[transition-state theory on optB88-vdW//r²SCAN+rVV10] amorphous HfO₂ surface with an OH density of 6.7 nm⁻², bis(cyclopentadienyl)cobalt adsorbed, 1.19 nm² supercell, gas pressure 10 Pa (remark: not checked against measurements; one patch of a glass that a learned potential made): lg θeq for molecular adsorption at 250 °C, with no reactions considered = -2.7